DFT results

According to RPBE, the (0001) Al2As2Ni15Zn12 surface (R-3m, rhombohedral) (remark: on (0001), next to As and Ni) has an energy of H2's fragments side by side in RPBE of 0.98 eV.
According to RPBE, the (114) Cu12Ga3Ni surface (P4/mmm, tetragonal) (remark: on (114), next to Cu and Ni) has an energy of H2's fragments side by side in RPBE of -0.54 eV.
According to RPBE, the (011) surface of PdPtSi2 (P21/m) (remark: on (011), next to Si) has an energy of H2's fragments side by side in RPBE of -1.17 eV.
At the RPBE level, the (112) As7MoRe2 surface (I4/mmm, tetragonal) (remark: on (112), next to Mo) shows an energy of H2's fragments side by side in RPBE of -0.10 eV.